Computed values

Al₉Pt₂Sr₃ [Immm] by r2SCAN => mean Bader atomic volume of strontium 18.8 Å^3, mean Bader atomic volume of platinum 38.7 Å^3, mean Bader atomic volume of aluminum 18.0 Å^3
Ba₂PtZn [Amm2] by r2SCAN => mean Bader atomic volume of barium 32.7 Å^3, mean Bader atomic volume of platinum 38.0 Å^3, mean Bader atomic volume of zinc 28.3 Å^3
La2Ag4Zn3 [Fmmm] by r2SCAN => mean Bader atomic volume of lanthanum 22.2 Å^3, mean Bader atomic volume of silver 21.9 Å^3, mean Bader atomic volume of zinc 17.4 Å^3
Co₂Ga₃Sc₂ [C2/m] by r2SCAN => mean Bader atomic volume of scandium 11.3 Å^3, mean Bader atomic volume of cobalt 16.8 Å^3, mean Bader atomic volume of gallium 17.1 Å^3